First-principles data

PET-OMAD-S (machine-learned potential) predicts that Re3WB8 (Imm2) ((001) biaxial strain, ε = -1.2%) has an energy relative to the unstrained structure of 6.629 meV atom⁻¹ and a mean biaxial stress (tension positive) of -10.03 GPa.

SevenNet-l3i5 (machine-learned potential) gives WSiC2 (Pm) (+1% [010] uniaxial strain) an energy relative to the unstrained structure of 0.871 meV atom⁻¹ and a uniaxial stress (+ tensile, − compressive) of 2.339 GPa.

DFT-PBEsol gives Ga2Sr (P6/mmm) (-3% [1-100] uniaxial strain) (remark: doubtful) an energy relative to the unstrained structure of 8.824 meV atom⁻¹.

PET-OMAD-S (machine-learned potential) predicts that VInC2 (R3m) ((11-20) biaxial strain, ε = +1.5%) has an energy relative to the unstrained structure of 4.514 meV atom⁻¹ and a mean biaxial stress (tension positive) of 3.356 GPa.

DFT-PBE predicts that Si4Ge3Sn (Cm) (+2.4% uniaxial strain along [010]) has an energy relative to the unstrained structure of 4.999 meV atom⁻¹ and a uniaxial stress (+ tensile, − compressive) of 2.832 GPa.

MACE-MPA-0 (machine-learned potential) predicts that RbCsClI (P4mm) (biaxially strained by -3.6% in the (001) plane, cell otherwise fixed) has an energy relative to the unstrained structure of 14.10 meV atom⁻¹ and a mean biaxial stress (tension positive) of -1.403 GPa.

DFT-PBEsol gives SiGe5N8 (Pm) (+2.25% [010]/[001] shear strain) an energy relative to the unstrained structure of 1.343 meV atom⁻¹ and a stress in shear of 1.588 GPa.

DFT-PBE predicts that AgNaCl2 (P4/mmm) (biaxially strained by +2.4% in the (110) plane, cell otherwise fixed) has an energy relative to the unstrained structure of 5.476 meV atom⁻¹ and a mean biaxial stress (tension positive) of 1.484 GPa.

SevenNet-l3i5 (machine-learned potential) predicts that YSi2NbO8 (I-4) (biaxially strained by -3.6% in the (001) plane, cell otherwise fixed) has an energy relative to the unstrained structure of 46.05 meV atom⁻¹ and a mean biaxial stress (tension positive) of -21.33 GPa.

GFN1-xTB (tight binding) predicts that SnGe (C2/m) (+4.5% biaxial strain in the (010) plane) has an energy relative to the unstrained structure of 70.03 meV atom⁻¹ and a mean biaxial stress (tension positive) of 2.679 GPa.

MACE-MPA-0 (machine-learned potential) gives ScLuSi2O7 (C2) ((100) biaxial strain, ε = +2.4%) an energy relative to the unstrained structure of 10.20 meV atom⁻¹ and a mean biaxial stress (tension positive) of 5.540 GPa.

DFT (LDA) predicts that YLaO3 (P3m1) (+2.4% axial strain along [1-100] at fixed cross-section) has an energy relative to the unstrained structure of 6.004 meV atom⁻¹ and a uniaxial stress (+ tensile, − compressive) of 5.434 GPa.